Simulation summary

At the HSE06 on r2SCAN geometries level, an In atom (bonded to 5 O; 3.93 Å from the defect) at interstitial H (charge +1; as a hydroxyl; nearest metals In at 2.4 Å, In at 2.4 Å, In at 2.8 Å, In at 2.9 Å and In at 3.3 Å) in In$_{2}$O$_{3}$ in the amorphous phase (remark: such values missed their lab check, which had only other elements; a learned potential made the glass) shows a ¹¹⁵In quadrupolar coupling constant C_Q of 221 MHz.
According to LAK on r2SCAN geometries, an In atom (bonded to 5 O; 3.75 Å from the defect) at interstitial H (charge +1; as a hydroxyl; nearest metals Zn at 2.4 Å, Zn at 2.6 Å, In at 2.6 Å, In at 2.8 Å and In at 3.0 Å) in a-In-Zn-O (cation ratio In:Zn = 1:1) (remark: such values missed their lab check, which had only other elements; a learned potential made the glass) has a ¹¹⁵In quadrupolar coupling constant C_Q of 272 MHz.
According to LAK on r2SCAN geometries, an In atom (neighbours O at 2.01, 2.03, 2.12, 2.17 and 2.57 Å; nearest metal Ga at 3.05 Å; 2.51 Å from the defect) at an O vacancy (charge +2; the missing O was bonded to 2 In and 1 Ga; nearest metals Ga at 2.2 Å, In at 2.5 Å, In at 2.6 Å, Ga at 3.1 Å and In at 3.4 Å) in In-Ga-Zn oxide (amorphous, 1:4:1 metal atomic ratio) (remark: such values missed their lab check, which had only other elements; a learned potential made the glass) has a ¹¹⁵In quadrupolar coupling constant C_Q of 314 MHz and a quadrupolar asymmetry of 0.47.
According to HSE06 on r2SCAN geometries, an In atom (bonded to 6 O; 2.82 Å from the defect) at interstitial H (charge -1; as a hydroxyl; nearest metals Zn at 2.6 Å, In at 2.7 Å, In at 2.8 Å, Zn at 2.9 Å and In at 3.1 Å) in a-In-Zn-O (cation ratio In:Zn = 2:1) (remark: such values missed their lab check, which had only other elements; a learned potential made the glass; it may ionize in a larger cell; metals trap two of the electrons, and in HSE06 such forms are almost never as stable as charge +1; the sign means little, as η is near 1) has a ¹¹⁵In quadrupolar coupling constant C_Q of 196 MHz.
At the HSE06 on r2SCAN geometries level, an In atom (bonded to 5 O; 2.94 Å from the defect) at interstitial H (charge -1; as H on metal; nearest metals In at 1.7 Å, Ga at 2.9 Å, In at 2.9 Å, Ga at 3.4 Å and Ga at 3.5 Å) in InGaZnO$_{4}$ (amorphous, low density, 5.53 g/cm³) (remark: such values missed their lab check, which had only other elements; a learned potential made the glass; usually not the lowest form at this charge; includes a lasting rearrangement of the glass) shows a ¹¹⁵In quadrupolar coupling constant C_Q of -203 MHz.
According to r2SCAN, an In atom (bonded to 5 O; to 6 O without the defect; 2.22 Å from the defect) at an O vacancy (charge +2; the missing O was bonded to 4 In; nearest metals In at 2.0 Å, In at 2.2 Å, In at 2.3 Å, In at 3.0 Å and Ga at 3.2 Å) in amorphous In-Ga oxide (In:Ga = 3:1) (remark: such values missed their lab check, which had only other elements; a learned potential made the glass) has a ¹¹⁵In quadrupolar coupling constant C_Q of -138 MHz and a quadrupolar asymmetry of 0.71.
At the r2SCAN level, an In atom (bonded to 6 O; 3.98 Å from the defect) at an O vacancy (charge 0; the missing O was bonded to 1 In, 1 Ga and 2 Zn; nearest metals Ga at 1.7 Å, Zn at 1.8 Å, Zn at 1.9 Å, In at 2.6 Å and Ga at 3.3 Å) in amorphous In-Ga-Zn oxide (In:Ga:Zn = 3:1:2) (remark: such values missed their lab check, which had only other elements; a learned potential made the glass) shows a ¹¹⁵In quadrupolar coupling constant C_Q of 281 MHz and a quadrupolar asymmetry of 0.81.
According to r2SCAN, an In atom (bonded to 5 O at 2.03 to 2.22 Å) in In-Ga-Zn oxide (amorphous, 5:1:3 metal atomic ratio) (melt-quench model no. 2, without defects) (remark: such values missed their lab check, which had only other elements; a learned potential made the glass) has a ¹¹⁵In quadrupolar coupling constant C_Q of -214 MHz and a quadrupolar asymmetry of 0.63.
At the HSE06 on r2SCAN geometries level, an In atom (bonded to 6 O; 2.69 Å from the defect) at interstitial H (charge +1; as a hydroxyl; nearest metals In at 2.5 Å, In at 2.7 Å, In at 2.7 Å, In at 2.9 Å and Ga at 2.9 Å) in In-Ga-Zn oxide (amorphous, 3:2:1 metal atomic ratio) (remark: such values missed their lab check, which had only other elements; a learned potential made the glass) shows a ¹¹⁵In quadrupolar coupling constant C_Q of -141 MHz.
At the r2SCAN level, an In atom (bonded to 6 O at 2.07 to 2.42 Å) in amorphous In-Zn oxide (In:Zn = 5:1) (defect-free, quenched sample 1) (remark: such values missed their lab check, which had only other elements; a learned potential made the glass) shows a ¹¹⁵In quadrupolar coupling constant C_Q of 192 MHz and a quadrupolar asymmetry of 0.36.
At the HSE06 on r2SCAN geometries level, an In atom (bonded to 4 O; to 5 O without the defect; 3.07 Å from the defect) at an O vacancy holding one H (charge +1; as H on metal; the missing O was bonded to 4 In; nearest metals In at 2.2 Å, In at 2.2 Å, In at 2.5 Å, In at 3.1 Å and Zn at 3.4 Å) in In-Ga-Zn oxide (amorphous, 10:1:1 metal atomic ratio) (remark: such values missed their lab check, which had only other elements; a learned potential made the glass) shows a ¹¹⁵In quadrupolar coupling constant C_Q of -361 MHz.
According to HSE06 on r2SCAN geometries, an In atom (with a share of the trapped electrons; neighbours O at 2.08, 2.20, 2.34 and 2.37 Å; nearest metal In at 2.94 Å; 1.63 Å from the defect) at an O vacancy (charge 0; the missing O was bonded to 3 In; nearest metals In at 1.6 Å, In at 2.0 Å, In at 2.2 Å, Ga at 3.0 Å and Zn at 3.2 Å) in In-Ga-Zn oxide (amorphous, 4:2:3 metal atomic ratio) (remark: such values missed their lab check, which had only other elements; a learned potential made the glass) has a ¹¹⁵In quadrupolar coupling constant C_Q of -260 MHz and a quadrupolar asymmetry of 0.47.
At the r2SCAN with semicore states level, an In atom (bonded to 5 O at 2.07 to 2.19 Å) in amorphous In-Ga-Zn oxide (In:Ga:Zn = 1:1:2) (defect-free, quenched sample 3) (remark: such values missed their lab check, which had only other elements; a learned potential made the glass) shows a ¹¹⁵In quadrupolar coupling constant C_Q of 293 MHz.
According to HSE06 on r2SCAN geometries, an In atom (bonded to 5 O; 3.07 Å from the defect) at interstitial H (charge -1; as a hydroxyl; nearest metals Ga at 2.3 Å, In at 2.5 Å, In at 2.8 Å, In at 3.1 Å and In at 3.4 Å) in a-In-Ga-O (cation ratio In:Ga = 1:1) (remark: such values missed their lab check, which had only other elements; a learned potential made the glass; metals trap two of the electrons, and in HSE06 such forms are almost never as stable as charge +1; includes a lasting rearrangement of the glass) has a ¹¹⁵In quadrupolar coupling constant C_Q of -346 MHz.
According to r2SCAN, an In atom (bonded to 6 O at 2.10 to 2.60 Å) in amorphous In-Ga-Zn oxide (In:Ga:Zn = 2:1:2) (defect-free, quenched sample 3) (remark: such values missed their lab check, which had only other elements; a learned potential made the glass; the sign means little, as η is near 1) has a ¹¹⁵In quadrupolar coupling constant C_Q of -117 MHz and a quadrupolar asymmetry of 0.96.
At the HSE06 on r2SCAN geometries level, an In atom (bonded to 5 O at 2.05 to 2.25 Å) in amorphous In-Ga-Zn oxide (In:Ga:Zn = 2:2:1) (defect-free, quenched sample 6) (remark: such values missed their lab check, which had only other elements; a learned potential made the glass) shows a ¹¹⁵In quadrupolar coupling constant C_Q of 423 MHz.